First-principles data

Compound; Space group; Case; Functional; Remark; Result
Hf1 O6 Ru1 Sr2; I4/m; biaxially strained by -2% in the (100) plane; RPBE; -; "average DOS within approximately ±0.2 eV of the Fermi level 0.277 states/eV per atom; spin polarization P close to the Fermi level -98.52 %; largest local spin magnetic moment μ_spin 1.364 Bohr magnetons; strain energy 10.32 meV/atom; mean in-plane stress σ∥ (positive = tensile) -6.342 GPa"
Al2 Ta1; P6222; under 16 GPa; LDA (VWN); -; average DOS within approximately ±0.2 eV of the Fermi level 0.680 states/eV per atom
Zr3NbC4; R-3m; -; rSCAN; -; average DOS within approximately ±0.2 eV of the Fermi level 0.249 states/eV per atom
P; Cmce; biaxially strained by +0.8% in the (010) plane; DFT-LDA; -; average DOS within approximately ±0.2 eV of the Fermi level 0.049 states/eV per atom
Co1 Fe1 S2; R-3m; -; WC; -; "average DOS within approximately ±0.2 eV of the Fermi level 0.946 states/eV per atom; Fermi velocity averaged over the Fermi surface 1.926 10⁵ m/s; spin polarization P close to the Fermi level -59.02 %; largest local spin magnetic moment μ_spin 2.904 Bohr magnetons"
Al2 Ni1 Pt1; P21; biaxially strained by +0.8% in the (010) plane; DFT (PBE); doubtful; average DOS within approximately ±0.2 eV of the Fermi level 0.227 states/eV per atom
Se6 Ti2 W1; C2/m; -; GFN1-xTB (tight binding); doubtful: it relaxed to a cell whose proportions differ from the given one's by over 8%; "average DOS within approximately ±0.2 eV of the Fermi level 0.962 states/eV per atom; arithmetic mean of the Voigt and Reuss shear moduli 18.82 GPa; E_VRH 49.64 GPa; Poisson's ratio νH in the Hill approximation 0.319"
Al3 C4 Ti3; P3m1; lattice fixed to that of Hf3Ti3C4; DFT (PBEsol); -; average DOS within approximately ±0.2 eV of the Fermi level 0.580 states/eV per atom